First-principles data

[HSE06 on r2SCAN geometries] amorphous InGaZnO4 with a low mass density of 5.53 g cm⁻³, O atom (bonded to 2 In, 1 Ga and 1 Zn; 3.92 Å from the defect) at interstitial H (charge +1; as a hydroxyl; nearest metals Zn at 2.5 Å, In at 2.6 Å, In at 2.6 Å, In at 2.7 Å and Ga at 2.9 Å) (remark: such values missed their lab check; a learned potential made the glass): NQCC C_Q for ¹⁷O = -3.43 MHz